Calculated properties

Calculations on tBuCOOH adsorbed on Co(0001), with a full layer of H in fcc hollows (not dissociated, surface concentration 1.19E14 cm-2) with r2SCAN+rVV10 yield a net Bader charge on the adsorbate of -0.02 e, a work function change on adsorption of -0.38 eV and a magnitude of the adsorbate's Hirshfeld spin moment of 0.00 μB. Calculations on CO adsorbed on bare NiAl(110) (coverage 1.08 per nm², intact) with r2SCAN+rVV10 yield a net Bader charge on the adsorbate of -0.26 e and a work function change on adsorption of 0.08 eV. With r2SCAN+rVV10, we obtain for OH adsorbed on dried amorphous SiO2, with strained, exposed Si and 1.4 free OH per nm² (not dissociated, surface concentration 0.69E14 cm-2) (remark: one small patch, and a learned potential made the glass; the surface is metastable, as it has a lower form) a net Bader charge on the adsorbate of -0.82 e, a vacuum level shift on adsorption of 0.10 eV and a magnitude of the adsorbate's Hirshfeld spin moment of 0.00 μB. With rev-vdW-DF2, we obtain for atomic O adsorbed on Ru(0001) precovered with 5.9 N per nm² (1.02 nm² cell) a net Bader charge on the adsorbate of -0.78 e, a work function change on adsorption of 0.18 eV and a highest harmonic wavenumber of the adsorbate of 510 cm-1.